Computed values

Within r2SCAN+rVV10, Ba₂Se₃ (Cmc2₁, orthorhombic) is found to have a m_h* along b of 0.17 m_e, a hole eff. mass (c direction) of 3.9 m_e and an effective mass of holes in the a direction of 12 m_e.
Within r2SCAN+rVV10 shifted to the HSE06 gap, CaH2At2 (C2/m) is found to have a direct absorption edge (α = 1 μm⁻¹) of 4.59 eV, a calculated offset of the absorption onset above the band gap of 0.22 eV, a direct absorption edge (α = 10 μm⁻¹) of 4.84 eV, an α_dir(589 nm) of 0.00 per μm and a theoretical maximum power conversion efficiency of a 0.5 μm thick solar cell from direct absorption of 0.0 %.
NaCd2PuO6 (R3) was studied in r2SCAN+U, where its Bader partial charge averaged over Na sites equals 0.89 e, its Bader partial charge averaged over Cd sites equals 1.36 e, its Bader partial charge averaged over Pu sites equals 2.73 e and its Bader partial charge averaged over O sites equals -1.06 e.
Within r2SCAN meta-GGA, CaPd₄Al₈ (I4/mmm, tetragonal) is found to have a number of 4d electrons per palladium atom in filled states of 9.3, an occupied Pd 4d band centre relative to E_F of -4.18 eV, a number of 3p electrons per aluminum atom in filled states of 2.3 and an occupied Al 3p band centre relative to E_F of -3.75 eV.
Within r2SCAN meta-GGA, Y₂WC₂ (P4₂/mnm, tetragonal) is found to have an intensity reflection coefficient at 450 nm of 38 %, an intensity reflection coefficient at 550 nm of 42 %, an intensity reflection coefficient at 633 nm of 47 % and an intensity reflection coefficient at 650 nm of 48 %.
Within r2SCAN meta-GGA, Ni₂ZnIn₂ (Immm, orthorhombic) is found to have an unscreened Drude ħω_p of 6.27 eV, a lowest principal unscreened plasma frequency of 4.82 eV, a lowest-energy plasmon of 13.14 eV, a plasmonic quality factor −ε_1/ε_2 at 633 nm of 0.03, a solar absorptance of an opaque sample of 39 % and a visible transmittance T_vis at a film thickness of 10 nm of 29 %.
Within r2SCAN+rVV10, BaAlBi₂ (Cmcm, orthorhombic) is found to have an electronic density of states N(E_F) with SO coupling of 0.39 per eV per atom.
ScZr₂Ru (Immm, orthorhombic) was studied in r2SCAN meta-GGA (remark: metallic, and in good metals electrons carry most of the heat), where its bulk/shear modulus ratio equals 1.75, its longitudinal sound velocity v_L equals 5.33 km/s, its S-wave velocity V_S equals 3.04 km/s, its average sound velocity equals 3.37 km/s, its θ_Debye equals 368 K and its κ_ph,min equals 0.85 W m⁻¹ K⁻¹.
Within r2SCAN meta-GGA, Sc₂NiIr (P4/mmm, tetragonal) is found to have an electronic density of states N(E_F) with SO coupling of 0.47 per eV per atom and an E_coh (SOC) of 5.54 eV atom⁻¹.
Within r2SCAN+rVV10, CrSnS₃ (R3̄, rhombohedral) is found to have a magnitude of m_s(Cr) with SOC of 2.74 μ_B.
Within r2SCAN meta-GGA, BaPt2Ge2 (C2/m) is found to have an average Bader volume of Ba of 27.4 Å³, an average Bader volume of Pt of 23.6 Å³ and an average Bader volume of Ge of 20.6 Å³.
Within r2SCAN meta-GGA, CeMn₂Si₂ (I4/mmm, tetragonal) is found to have a density ρ of 5.71 g/cm^3.
SrNb2As2 (I4/mmm) was studied in r2SCAN meta-GGA, where its G equals 35.1 GPa, its tensile modulus equals 92.5 GPa, its Poisson ratio (ν) equals 0.32, its density ρ equals 6.34 g/cm^3, its bulk modulus under hydrostatic loading equals 82.4 GPa and its Ranganathan–Ostoja-Starzewski anisotropy index equals 1.2.
Within r2SCAN meta-GGA, Mg₂Au₂Ga₃ (C2/m, monoclinic) is found to have a PDOS(E_F) of gold 5d orbitals per eV per atom of Au of 0.080, a PDOS(E_F) of gallium 4s orbitals per eV per atom of Ga of 0.076 and a PDOS(E_F) of gallium 4p orbitals per eV per atom of Ga of 0.33.
Within r2SCAN meta-GGA, YRhCuGe₂ (I4̄m2, tetragonal) is found to have a 11 component of the elastic stiffness tensor in Voigt notation of 183 GPa, a 12 component of the elastic stiffness tensor in Voigt notation of 73.5 GPa, a 13 component of the elastic stiffness tensor in Voigt notation of 109 GPa, a 33 component of the elastic stiffness tensor in Voigt notation of 192 GPa, a 44 component of the elastic stiffness tensor in Voigt notation of 55.4 GPa and a 66 component of the elastic stiffness tensor in Voigt notation of 33.8 GPa.
Rb2VS3 (Cmcm) was studied in r2SCAN + spin-orbit coupling, where its local orbital moment on V for spin quantisation along the a axis equals -0.015 μ_B and its orbital moment of V for c-axis magnetisation equals -0.015 μ_B.
Pd₃Te₂ (R32, rhombohedral) was studied in r2SCAN meta-GGA, where its ρ × λ (worst axis) equals 22.7 ×10⁻¹⁶ Ω m².
Within r2SCAN+U, BaMnO₂Cl (Cmcm, orthorhombic) is found to have an energy offset ΔE to the next same-spin valence band of 0.13 eV.
Within r2SCAN meta-GGA, Ba₂ZnSc(BO₃)₃ (P1̄, triclinic) is found to have a number of 5p electrons per barium atom in filled states of 5.9, a centroid of the occupied Ba 5p PDOS (E_VBM = 0) of -10.40 eV, a number of 3d electrons per zinc atom in filled states of 9.9, a centroid of the occupied Zn 3d PDOS (E_VBM = 0) of -4.20 eV, a number of 3d electrons per scandium atom in filled states of 1.2 and a centroid of the occupied Sc 3d PDOS (E_VBM = 0) of -3.08 eV.
Ag2Cu2TeO6 (C2/m) was studied in r2SCAN meta-GGA, where its 46 component of the elastic stiffness tensor in Voigt notation equals -1.5 GPa.
Within r2SCAN meta-GGA, SrAsO3 (P1) is found to have a number of 4s electrons per arsenic atom in filled states of 0.9, a centroid of the occupied As 4s PDOS (E_VBM = 0) of -7.35 eV, a number of 4p electrons per arsenic atom in filled states of 1.5, a centroid of the occupied As 4p PDOS (E_VBM = 0) of -3.96 eV, a number of 2p electrons per oxygen atom in filled states of 5.1 and a centroid of the occupied O 2p PDOS (E_VBM = 0) of -2.46 eV.
Within r2SCAN meta-GGA, RaTiTeO₆ (P3̄1c, trigonal) is found to have an average Bader volume of Ra of 30.0 Å³, an average Bader volume of Ti of 7.0 Å³, an average Bader volume of Te of 8.7 Å³ and an average Bader volume of O of 15.8 Å³.
Within r2SCAN meta-GGA, Zr₃TaC₂N₂ (R3̄m, rhombohedral) is found to have a Bader partial charge averaged over Zr sites of 2.01 e, a Bader partial charge averaged over Ta sites of 1.99 e, a Bader partial charge averaged over C sites of -2.06 e and a Bader partial charge averaged over N sites of -1.94 e.
CeMgInCl₆ (P3̄1c, trigonal) was studied in r2SCAN+U, where its mean atomic volume equals 31.3 Å³ per atom.